First-principles data

crystal, system, theory, remark, ⟨La–X⟩ bond length [Å], shortest La–X bond (X = any bonded atom) [Å], La effective coordination number, maximum La displacement from the ideal position [Å], ⟨Lu–X⟩ bond length [Å], shortest Lu–X bond (X = any bonded atom) [Å]
LaLuO3 perovskite, "(111) film at -2% biaxial strain, space group P21/c", r2SCAN+rVV10, not checked against measurements, 2.477, 2.349, 5.9, 0.31, 2.175, 2.167